a study of an altermagnet's splitting in HSE06 (with r2SCAN+U+rVV10's k-mesh correction) run on cesium chromium trichloride (Cc, No. 9) finished: average altermagnetic splitting ⟨ΔE⟩ from HSE06 = 0.043 eV
a study of an altermagnet's splitting in HSE06 (with r2SCAN+U+rVV10's k-mesh correction) run on CrVCl4 (C2/c) finished: average altermagnetic splitting ⟨ΔE⟩ from HSE06 = 0.059 eV